Calculated properties

[PBEsol] ScInAl2O6 in R32, rhombohedral, R32 ordering, 100% unlike pairs: energy relative to the R3 order = 4.254 meV/atom
[MACE-MPA-0 (machine-learned potential)] ScCu2InO4 in P2/m, monoclinic (remark: without LO-TO splitting): highest zone-center phonon = 620 cm⁻¹
[HSE06@PBE] HfSiC2 in P3m1, trigonal: calculated smallest direct gap = 1.974 eV
[PBEsol] Mn2SSe in C222, +2.25% shear strain between [001] and [100]: magnetic moment = 0.00 μB per atom
[GW (G₀W₀@PBE)] GaAlPSb in Pmm2, orthorhombic (remark: doubtful: the step to a band edge, which was taken from another method's bands, may not hold here): calculated smallest direct gap = 1.022 eV
[PBE0@PBE] Si3Ge5 in P-43m, cubic, (001)-plane biaxial strain: +1%, cell clamped out of plane: calculated smallest direct gap = 1.622 eV
[MACE-MPA-0 (machine-learned potential)] NbPt3 in Pm-3m, cubic: lowest optical phonon at the zone centre (negative if imaginary) = 87.18 cm⁻¹
[LDA] NbMoReWS8 in Pmm2: density of states within about 0.4 eV of the Fermi level = 0.350 states/eV per atom
[LDA] SnPbSi2Ge4 in Fmm2, orthorhombic, (001)-plane biaxial strain: -4.5%, cell clamped out of plane: density of states within about 0.2 eV of the Fermi level = 0.039 states/eV per atom, energy relative to the unstrained cell = 52.22 meV/atom, mean in-plane stress, positive in tension = -8.486 GPa
[PBE] LuNiFeO4 in R3m, -3% biaxial strain in the (0001) plane: strain normal to the (0001) plane = 2.941 %
[PBE] HfSnO4 in Cmmm, -0.8% biaxial strain in the (100) plane: lowest optical phonon at the zone centre (negative if imaginary) = 116.5 cm⁻¹, mean electronic relative permittivity = 4.485
[r2SCAN] Pb2Cd3ZnSe6 in P4/mmm, tetragonal, under 1 GPa: calculated band gap = 0.00 eV